crystal, symmetry, case, method, remark, result
La3Al2O7, I4/mmm, "Pb substituting for Al, 1 in 8", r2SCAN, -, lattice constant a 3.844 Å; lattice constant c 20.55 Å; mean distance from the doped site to its 6 nearest neighbours 2.331 Å; change in volume per atom 5.542 %
MoZr3O8, C222, -, r2SCAN, -, lattice constant a 5.667 Å; lattice constant b 10.44 Å; lattice constant c 5.671 Å; density 4.924 g/cm³; mean distance to the nearest neighbour 2.045 Å; mean distance from Mo to its 6 nearest neighbours 2.045 Å
Zr₃MoRh₂, P3̄m1, "Pd(Rh) (site 1 of 3), 1 in 12", r2SCAN, -, lattice constant a 4.662 Å; lattice constant c 11.39 Å; mean distance from the doped site to its 8 nearest neighbours 2.872 Å; change in volume per atom 0.290 %
2H-GaS, -, "Na(Ga), 1 in 16", r2SCAN+D3(BJ), -, lattice constant a 3.616 Å; lattice constant c 15.30 Å; mean distance from the doped site to its 4 nearest neighbours 2.759 Å; change in volume per atom 0.716 %
Cd₃Se₂Te, P31m, -, r2SCAN, -, lattice constant a 7.688 Å; lattice constant c 7.255 Å
LiCaMgSiN₃, C2/m, "S(N) (4-fold site), 1 in 12", HSE06, -, lattice constant a 5.599 Å; lattice constant b 9.909 Å; lattice constant c 6.202 Å; mean distance from the doped site to its nearest neighbour 2.202 Å; change in volume per atom 5.433 %
wurtz-stannite Li₂CdGeO₄, -, "Bi(Ge), 1 in 4", r2SCAN, -, lattice constant a 6.748 Å; lattice constant b 5.531 Å; lattice constant c 5.206 Å; mean distance from the doped site to its 4 nearest neighbours 2.102 Å; change in volume per atom 4.343 %
TiPt₃SSe₇, Cm, "Sb(Pt) (site 3 of 3), 1 in 6", r2SCAN+D3(BJ), doubtful, lattice constant a 23.19 Å
Sr6Au9Ag3Al10Cd2, P2, far pair, r2SCAN, -, lattice constant a 6.383 Å; lattice constant b 10.62 Å; lattice constant c 10.19 Å; shortest distance between the two Cd atoms 6.590 Å
MgAlB4, P6/mmm, "Sn substituting for Mg, 1 in 4", r2SCAN, -, lattice constant a 3.042 Å; lattice constant c 6.884 Å; mean distance from the doped site to its 12 nearest neighbours 2.593 Å; change in volume per atom 3.601 %
Ga₂SSeTe, Cm, "Cl(S), 1 in 6", r2SCAN, -, lattice constant a 12.80 Å; lattice constant b 4.047 Å; lattice constant c 5.747 Å; mean distance from the doped site to its 3 nearest neighbours 2.605 Å; change in volume per atom 2.208 %
delafossite ScAgO2, R-3m, "S substituting for O, 1 in 26", r2SCAN, -, lattice constant a 3.221 Å; lattice constant c 18.78 Å; mean distance from the doped site to its 4 nearest neighbours 2.428 Å; change in volume per atom 2.026 %
Co₇Ge₄, P6̄m2, -, PBEsol, -, lattice constant a 3.919 Å; lattice constant c 9.749 Å
Ga₃Al₄As₇, Imm2, -, r2SCAN, -, lattice constant a 4.015 Å; lattice constant b 28.08 Å; lattice constant c 5.670 Å
chalcopyrite CdGeAs₂, -, "Ir(Ge), 1 in 8", r2SCAN, -, lattice constant a 5.987 Å; lattice constant c 11.27 Å; mean distance from the doped site to its 4 nearest neighbours 2.355 Å; change in volume per atom -0.017 %
ScHfZn₂, P4/mmm, -, r2SCAN, -, lattice constant a 3.273 Å; lattice constant c 6.721 Å; density 8.168 g/cm³; mean distance to the nearest neighbour 2.860 Å; shortest distance between two atoms 2.860 Å
BaMgCu₂, P6₃/mmc, -, r2SCAN, -, lattice constant a 4.539 Å; lattice constant c 11.16 Å
MgLaCoAl2, P4/mmm, "Cu substituting for Co, 1 in 8", r2SCAN, -, lattice constant a 4.590 Å; lattice constant c 4.768 Å; mean distance from the doped site to its 6 nearest neighbours 2.382 Å; change in volume per atom 0.918 %
monoclinic BaIrO₃, C2/m, "In(Ir) (site 3 of 4), 1 in 6", r2SCAN, -, lattice constant a 10.08 Å; lattice constant b 5.816 Å; lattice constant c 15.21 Å; mean distance from the doped site to its 6 nearest neighbours 2.155 Å; change in volume per atom 2.318 %
ScGa3Al3N7, R3m, "C substituting for N (site 4 of 7), 14.3% C", r2SCAN, -, lattice constant a 2.964 Å; lattice constant c 51.67 Å; mean distance from the doped site to its 6 nearest neighbours 2.205 Å; change in volume per atom 1.942 %
Hf₂SiGeO₈, I4̄m2, -, HSE06, -, lattice constant a 6.606 Å; lattice constant c 6.086 Å; density 7.324 g/cm³; mean distance to the nearest neighbour 1.750 Å; mean distance from Hf to its 8 nearest neighbours 2.186 Å
AlSc₄N₅, R3̄m, "Si(N) (site 1 of 3), 20% Si", r2SCAN, -, lattice constant a 3.149 Å; lattice constant c 42.98 Å; mean distance from the doped site to its 6 nearest neighbours 2.785 Å; change in volume per atom 13.71 %
MgCdSe₂, R3̄m, -, r2SCAN, -, lattice constant a 3.950 Å; lattice constant c 19.35 Å; density 5.614 g/cm³; mean distance to the nearest neighbour 2.773 Å; shortest distance between two atoms 2.753 Å
tetragonal SrHfO₃, -, "Sc(Sr), 1 in 6", r2SCAN, -, lattice constant a 5.694 Å; lattice constant c 8.286 Å; change in volume per atom -1.804 %